crystal  symmetry  system  method  remark  result
Zr3SnO8  I-42m  -  HSE12  -  theoretical bandgap energy 6.14 eV
CaNbPd6  P4/mmm  -  optB88-vdW  doubtful  DOS near EF (about ±0.4 eV) 0.476 states/eV per atom
Sc3Ru2Co(010) slab  Cmmm, no. 65  13.3 Å film  HSE06  -  theoretical bandgap energy 0.00 eV
Co6AgCu  C2/m, no. 12  -  PBEsol  -  DOS near EF (about ±0.4 eV) 1.182 states/eV per atom; spin polarization around the Fermi energy -72.60 %; maximum site-projected spin moment 1.722 μ_B
CuIn4  P4/nbm  (001) surface, 5.8 Å film  HSE06  doubtful  electron work function 4.01 eV
IrPtNi2Al4  I4mm, no. 107  -  OFR2  -  theoretical bandgap energy 0.00 eV
chalcopyrite CuInS2  I-42d  V substituting for In, 1 in 8  r2SCAN  -  lattice constant a 5.496 Å; lattice parameter c 11.06 Å; average bond length at the dopant site (4 nearest neighbors) 2.337 Å; ΔV_atom/V_atom -1.536 %
Cd2ZnWO6(010) slab  P21/c, no. 14  11.0 Å film  HSE06  -  theoretical direct gap Eg,dir 3.804 eV